wurtzite CdS (P63mc), Fe on Cd's site | HSE (remark: less sure for a partly filled d or f shell; this method missed its lab check) | (0/+1) level relative to the valence band maximum 0.74 eV | donor ionization energy (0/+1) 1.49 eV
amorphous HfO2 surface with an OH density of 6.7 nm⁻², reaction [C2H5S]* + HfCp(NMe2)3 → NMe2* + [C2H5S]Hf(C5H5)(NMe2)2 (HfCp(NMe2)3 = (cyclopentadienyl)tris(dimethylamido)hafnium) at a full inhibitor layer of ethanethiol (bound by EtSH + OH* → C2H5S* + H2O; 3.3 per nm²), less one molecule per cell,, 1.19 nm² slab cell, gas phase at 10 Pa | transition-state theory on optB88-vdW//r²SCAN+rVV10 (remark: not checked against measurements; a lower path may exist; from a constrained structure, not a true saddle; one patch of a glass that a learned potential made; the products lie above the transition state; with estimated vibrations) | activation energy of the reaction from the adsorbed state, from the local Arrhenius slope at 250 °C 1.04 eV | lg(k/s⁻¹) for the reaction starting from the adsorbed state, 250 °C -2.0 | decadic logarithm of the reverse reaction rate constant, k in s⁻¹, at 250 °C 5.7 | log10 of the reaction probability at 250 °C -7.7
bixbyite indium sesquioxide, H–vacancy complex (H_i–Va_O), energetically preferred configuration in each charge state | HSE (remark: the pair may not be bound; not checked against measurements) | biaxial strain coefficient of the defect formation energy ((001) plane, tensile positive), lowest value over all orientations, charge state +3, Fermi energy at the valence-band edge -113 meV/% | upper bound over defect orientations of the formation energy change per unit tensile biaxial strain in the (001) plane, charge +3, Fermi level at VBM -81 meV/% | minimum ∂E_form/∂ε over orientations, uniaxial tension along [110] with lateral relaxation, charge state +3, Fermi level at E_v -59 meV/% | max. dE_f/dε over orientations (uniaxial stress ∥ [110], tensile ε > 0, q = +3, E_F = E_VBM) -13 meV/%
individual V atom on a free-standing 1H-MoS2 membrane with a hole of one Mo atom and the six S atoms bonded to it | RPBE on r²SCAN+rVV10 geometries (remark: the same calculation in r2SCAN+rVV10 missed its lab check; the empty opening is metastable; a lower state that displaces an atom of the sheet isn't counted) | adsorption energy at the most stable site, relative to the isolated atom (positive = bound) 5.86 eV | ΔE_min (ref. adatom on pristine sheet) -3.84 eV